Computed values

Task: estimate the MACE-MPA-0 (machine-learned potential) result for CrNb$_4$ (I4/m).
Answer: incompressibility 193 GPa